Simulation summary

* monoclinic ScAl7N8 (Cm, monoclinic), chromium-on-scandium substitution, ordered alloy: r2SCAN meta-GGA minimum Cr–N interatomic distance in charge state +3 1.76 angstrom, off-center distance of the Cr dopant, charge state +3 0.04 angstrom
* monoclinic GaAl7N8 (Cm, monoclinic), interstitial chromium, ordered alloy: HSE06 hybrid DFT minimum Cr–N interatomic distance in charge state +3 2.01 angstrom, minimum Cr–N interatomic distance in charge state +2 2.07 angstrom, minimum Cr–N interatomic distance in charge state +1 2.12 angstrom, minimum Cr–N interatomic distance in charge state 0 1.95 angstrom
* wurtzite GaN (P63mc), interstitial Cr: r2SCAN meta-GGA minimum Cr–N interatomic distance in charge state +3 2.02 angstrom, minimum Cr–N interatomic distance in charge state +2 2.03 angstrom, minimum Cr–N interatomic distance in charge state +1 2.03 angstrom, minimum Cr–N interatomic distance in charge state 0 1.96 angstrom
* InAl7N8 (Cm), Cr on Al's site, an ordered alloy, on the 4b site with 4 N neighbours at a mean 1.89 Å: HSE06 hybrid DFT minimum Cr–N interatomic distance in charge state +2 1.77 angstrom, off-center distance of the Cr dopant, charge state +2 0.01 angstrom, minimum Cr–N interatomic distance in charge state +1 1.83 angstrom, off-center distance of the Cr dopant, charge state +1 0.03 angstrom, minimum Cr–N interatomic distance in charge state 0 1.92 angstrom, off-center distance of the Cr dopant, charge state 0 0.05 angstrom
* α-Si3N4 (P31c), Cr on Si's site, on the 6c site with 4 N neighbours at a mean 1.74 Å: DD-RSH-CAM minimum Cr–N interatomic distance in charge state -2 1.98 angstrom, off-center distance of the Cr dopant, charge state -2 0.10 angstrom, minimum Cr–N interatomic distance in charge state -4 2.05 angstrom, off-center distance of the Cr dopant, charge state -4 0.48 angstrom
* wurtzite AlN, interstitial chromium: r2SCAN meta-GGA minimum Cr–N interatomic distance in charge state +3 1.94 angstrom, minimum Cr–N interatomic distance in charge state +2 2.05 angstrom, minimum Cr–N interatomic distance in charge state +1 2.12 angstrom, minimum Cr–N interatomic distance in charge state 0 2.15 angstrom
* hexagonal BN, interstitial chromium: r2SCAN+rVV10 minimum Cr–N interatomic distance in charge state +2 2.19 angstrom, minimum Cr–N interatomic distance in charge state +1 2.18 angstrom, minimum Cr–N interatomic distance in charge state 0 2.21 angstrom, minimum Cr–B interatomic distance in charge state -1 2.14 angstrom
* monoclinic YAl3N4 (Cm, monoclinic), chromium-on-aluminum substitution, alloy with ordered site occupancy, 2a crystallographic site with 4 adjacent nitrogen atoms, 1.95 Å away on average: DD-RSH-CAM minimum Cr–N interatomic distance in charge state +3 1.70 angstrom, off-center distance of the Cr dopant, charge state +3 0.26 angstrom, minimum Cr–N interatomic distance in charge state +1 1.79 angstrom, off-center distance of the Cr dopant, charge state +1 0.05 angstrom, minimum Cr–N interatomic distance in charge state 0 1.91 angstrom, off-center distance of the Cr dopant, charge state 0 0.09 angstrom
* wurtzite InN, interstitial chromium: DD-RSH-CAM (remark: this charge state isn't settled) minimum Cr–N interatomic distance in charge state +3 1.95 angstrom, minimum Cr–N interatomic distance in charge state +2 2.06 angstrom